{"compound": "HgZn2S2Se", "space_group": "R3m, No. 160", "system": "(11-20)-oriented surface, film 7.9 angstroms in thickness", "method": "HISS", "calculated energy band gap [eV]": 2.73}
{"compound": "SrAuZnSi2", "space_group": "I-4m2, No. 119", "system": "(100)-oriented surface, film 6.4 angstroms in thickness", "method": "DFT-HSE06", "calculated energy band gap [eV]": 0.00}
{"compound": "marcasite-type OsTe2", "system": "(100)-oriented surface, film 15.8 angstroms in thickness", "method": "DFT-PBEsol", "calculated energy band gap [eV]": 0.00}
{"compound": "SrInClBr2", "space_group": "P21/m, No. 11", "system": "(010)-oriented surface, film 11.8 angstroms in thickness", "method": "HSE12+SOC", "calculated energy band gap [eV]": 4.39}
{"compound": "CrB-type LaGa", "space_group": "Cmcm", "method": "rev-vdW-DF2", "calculated energy band gap [eV]": 0.00}
{"compound": "La2Pt3PdSn2", "space_group": "P3m1, No. 156", "system": "(11-20)-oriented surface, film 11.5 angstroms in thickness", "method": "DFT-HSE06", "calculated energy band gap [eV]": 0.00}
{"compound": "VMo2", "space_group": "Cmcm, No. 63", "system": "(110)-oriented surface, film 12.0 angstroms in thickness", "method": "DFT (LDA)", "calculated energy band gap [eV]": 0.00}
{"compound": "LaIrCoO6", "space_group": "P312", "method": "DFT-PBEsol", "calculated energy band gap [eV]": 0.00}